Task: estimate the GW (G0W0@PBE) result for NaInO2 (space group R-3m).
Answer: calculated band gap 3.3 eV
When it is measured, the band gap is 3.9 eV (powder).